Simulation summary

## near-interfacial V_O defect with one F atom added, a-SiO2 on a-InGaZnO4, model #2, 0.5 Å into the a-InGaZnO4 from interface 2
HISS results
remark: one site in one model; the defect moves or rebonds away from this site; a lower structure may be missing; not checked against measurements
binding energy (positive if bound) relative to a free F atom (Fermi level at the VBM of amorphous InGaZnO4): 1.89 eV
binding energy (positive if bound) relative to a free F atom (Fermi level at mid-gap of amorphous InGaZnO4): 3.66 eV
binding energy (positive if bound) relative to a free F atom (Fermi level at the CBM of amorphous InGaZnO4): 5.44 eV

## defect complex of C_O and F near the interface of amorphous Al2O3 on amorphous InGaZnO4, 1.2 Å into the a-InGaZnO4 from interface 1
hybrid DFT (HSE06) results
remark: one site in one model; includes a wider rearrangement of the stack; not checked against measurements
binding energy (positive if bound) relative to a free F atom (charge +2 before and after): 3.78 eV
binding energy (positive if bound) relative to a free F atom (charge +1 before and after): 3.60 eV

## Si dangling bond (backed by three O) with added F near the interface of SiO2 on Si(001) (model 4), 3.3 Å into the a-SiO2 from interface 1
DFT (r2SCAN) results
remark: one site in one model; the site was built around H, so may be tight; a lower structure may be missing; not checked against measurements
binding energy (positive if bound) relative to a free F atom (charge 0 before and after): 7.05 eV
binding energy (positive if bound) relative to a free F atom (Fermi level at the CBM of Si): 7.05 eV

## regular C-C bond with added F near the interface of SiO2 on the polar faces of 4H-SiC (model 4), 1.1 Å deep in 4H-SiC, interface 1, Si-face (0001) 4H-SiC/SiO2
DFT (r2SCAN) results
remark: one site in one model; the passivant doesn't stay bonded at the defect; not checked against measurements
binding energy (positive if bound) relative to a free F atom (charge -1 before and after): 5.49 eV
binding energy (positive if bound) relative to a free F atom (Fermi level at mid-gap of 4H-SiC): 3.04 eV
binding energy (positive if bound) relative to a free F atom (Fermi level at the CBM of 4H-SiC): 4.34 eV